Calculated properties

With r2SCAN meta-GGA, we obtain for TiSi(101)/Si(001), H interstitial at the interface (impurity sheet density 1.69×10¹⁴ cm⁻²) (remark: an idealized interface; this method failed its lab check) a dopant segregation energy (interface minus Si bulk) of -1.48 eV, an interfacial segregation energy relative to bulk TiSi of 0.01 eV, a solute partitioning energy from silicon into TiSi of -1.48 eV and a dopant-induced shift of the electron Schottky barrier of -0.04 eV. Calculations on S substituting for Si at the interface between GaP and the Si(001) substrate (impurity sheet density 1.69×10¹⁴ cm⁻²) with HSE06 hybrid DFT yield a dopant segregation energy (interface minus Si bulk) of -0.34 eV. Calculations on substitutional boron on the Si site at the NiSi<sub>2</sub>(111)/Si(111) interface, type-B orientation (impurity sheet density 1.95×10¹⁴ cm⁻²) with r2SCAN meta-GGA (remark: a lone dopant may differ; an idealized interface; this method failed its lab check) yield a dopant segregation energy (interface minus Si bulk) of -0.16 eV, an interfacial segregation energy relative to bulk NiSi<sub>2</sub> of -0.59 eV and a solute partitioning energy from silicon into NiSi<sub>2</sub> of 0.43 eV. Calculations on NiGe(010)/Ge(001) interface with Ti substituted for Ni (impurity sheet density 1.55×10¹⁴ cm⁻²) with HSE06 hybrid DFT (remark: an idealized interface; the same calculation in r2SCAN failed its lab check) yield an interfacial segregation energy relative to bulk NiGe of -0.97 eV. With HSE06 hybrid DFT, we obtain for H as an interstitial at the interface of NiSi2(001) on Si(001) (1.69×10¹⁴ per cm²) (remark: another sort of site lies lower; an idealized interface; the same calculation in r2SCAN failed its lab check) a dopant segregation energy (interface minus Si bulk) of -1.49 eV, an interfacial segregation energy relative to bulk NiSi<sub>2</sub> of -1.43 eV, a solute partitioning energy from silicon into NiSi<sub>2</sub> of -0.06 eV and a dopant-induced shift of the electron Schottky barrier of -0.08 eV. Calculations on the Si<sub>0.75</sub>Ge<sub>0.25</sub>/Si(110) heterojunction with F incorporated interstitially at the interface (impurity sheet density 1.19×10¹⁴ cm⁻²) with r2SCAN meta-GGA (remark: the alloy is an ordered stand-in) yield a dopant segregation energy (interface minus Si bulk) of -0.04 eV, an interfacial segregation energy relative to bulk Si<sub>0.75</sub>Ge<sub>0.25</sub> of 0.00 eV and a solute partitioning energy from silicon into Si<sub>0.75</sub>Ge<sub>0.25</sub> of -0.03 eV. Calculations on P in place of Ge or Si at the interface of NiSi0.5Ge0.5(10-1) on Si0.5Ge0.5(111) (1.88×10¹⁴ per cm²) with r2SCAN meta-GGA (remark: an idealized interface; this method failed its lab check) yield an interfacial segregation energy relative to bulk Si<sub>0.5</sub>Ge<sub>0.5</sub> of -1.41 eV, an interfacial segregation energy relative to bulk NiSi<sub>0.5</sub>Ge<sub>0.5</sub> of -0.62 eV, an energy of partitioning from Si<sub>0.5</sub>Ge<sub>0.5</sub> into NiSi<sub>0.5</sub>Ge<sub>0.5</sub> of -0.80 eV and a dopant-induced shift of the electron Schottky barrier of 0.05 eV. With r2SCAN meta-GGA, we obtain for 4H-SiC(0001) contacted by Ti(0001), with fluorine in an interstitial site at the interface (impurity sheet density 0.76×10¹⁴ cm⁻²) (remark: the contact is strongly strained; the reference site may not be converged; an idealized interface; this method failed its lab check on Si and Ge) an energy change on moving the dopant from bulk 4H-SiC to the interface of -5.11 eV and a dopant segregation energy (interface minus Ti bulk) of -0.17 eV.